* CdSe(0001) covered by HfSi: r2SCAN γ_int 0.06 J/m2
* MoNi4 on ZnO(0001): r2SCAN γ_int 2.08 J/m2
* β-Ga2O3(001) covered by ScRh: r2SCAN γ_int -2.33 J/m2
* Si(111) covered by LaRh3: r2SCAN γ_int -1.75 J/m2
* NbCr2 on F-terminated diamond(111): r2SCAN γ_int -2.94 J/m2
* Si(100) covered by V3Si, with In segregation: r2SCAN γ_int 1.21 J/m2
* Cd2SeTe(001) covered by TiAl: r2SCAN γ_int -0.11 J/m2
* CdTe(110) covered by Ru: r2SCAN γ_int 1.84 J/m2
* Si(111) covered by HfW2: r2SCAN γ_int 0.15 J/m2
* H-terminated diamond(111) covered by CaSn3: r2SCAN γ_int -0.50 J/m2
* TaNi2 on ZnTe(110): r2SCAN γ_int 1.19 J/m2
* InP(100) covered by Sm: r2SCAN γ_int -3.92 J/m2
* 6H-SiC(000-1) covered by YSe: r2SCAN γ_int 1.65 J/m2
* Y5Sn3 on CdZnTe2(001): r2SCAN γ_int -0.68 J/m2
* RuSb on 6H-SiC(0001): r2SCAN γ_int 1.24 J/m2
* CdTe(110) covered by RuO2: r2SCAN γ_int 0.08 J/m2
* CdSe(0001) covered by Sc2Pt: r2SCAN γ_int -1.39 J/m2
* AlAs(001) covered by Y3Si5: r2SCAN γ_int 0.03 J/m2
* β-Ga2O3(001) covered by WP2: r2SCAN γ_int 1.69 J/m2
* SiGe(100) covered by Ca5Ag3: r2SCAN γ_int -0.93 J/m2
* CdSe(0001) covered by ZrB12: r2SCAN γ_int 1.31 J/m2
* CaAg on SiGe(001): r2SCAN γ_int -0.30 J/m2
* 3C-SiC(110) covered by TaRu: r2SCAN γ_int 0.46 J/m2
* AlSb(001) covered by VNi2Ga: r2SCAN γ_int 0.75 J/m2